{"compound": "beta-Si3N4", "space_group": "P63/m", "system": "C on Si's site next to interstitial H, net spin 1 μB at charge 0 and 0 μB at charge -1, in a metastable form at charge 0", "method": "HISS", "remark": "it has rearranged away from the named sites; one charge is never the lowest (negative U)", "configuration-coordinate difference ΔQ between the q = 0 and q = -1 equilibrium geometries [amu^½ Å]": 1.03, "maximum atomic displacement between charge states 0 and -1 [Å]": 0.11}
{"compound": "InGaZnO₄ (IGZO)", "space_group": "No. 10", "system": "complex formed by an oxygen vacancy defect and a substitutional aluminum impurity at the gallium site, ordered cation arrangement, O site bonded to 1 Ga and 3 In at 2.15 Å on average, net magnetization 0 μB (q = +2), 1 μB (q = +1)", "method": "HISS", "remark": "one charge is never the lowest (negative U); the pair isn't bound at some charges", "configuration-coordinate difference ΔQ between the q = +2 and q = +1 equilibrium geometries [amu^½ Å]": 3.74, "maximum atomic displacement between charge states +2 and +1 [Å]": 0.19}
{"compound": "diamond cubic Si", "space_group": "Fd-3m", "system": "In on Si's site next to a vacancy of Si, net spin 1 μB at charge 0 and 2 μB at charge -1", "method": "DD-r²SCAN", "remark": "it has rearranged away from the named sites; the spin is unsure", "configuration-coordinate difference ΔQ between the q = 0 and q = -1 equilibrium geometries [amu^½ Å]": 0.66, "maximum atomic displacement between charge states 0 and -1 [Å]": 0.03}
{"compound": "m-hafnium oxide", "system": "substitutional carbon impurity at the oxygen site, O site with Hf coordination number 4 and average bond distance 2.20 Å, supercell moment 0 μB for charge 0, 1 μB for charge -1", "method": "r2SCAN", "remark": "one charge is never the lowest (negative U); the spin is unsure", "configuration-coordinate difference ΔQ between the q = 0 and q = -1 equilibrium geometries [amu^½ Å]": 6.74, "maximum atomic displacement between charge states 0 and -1 [Å]": 0.69}